optB88-vdW//rev-vdW-DF2 predicts that the reaction Si2H6* + Cl* → SiH3SiH2* + HCl* on Ir(111) precovered with 7.8 Cl per nm² (lateral cell area: 1.03 nm²) (remark: the same calculation in rev-vdW-DF2 missed its lab check on clean surfaces' barriers; a bond is so stretched that an adsorbate may be little more than its pieces; the layer rearranges into a higher form than its reference, and a lower one may exist; the search may have missed a lower arrangement of the layer; no saddle was found on the path) has a ΔE from the separately adsorbed products to the top of the proposed path of 1.24 eV.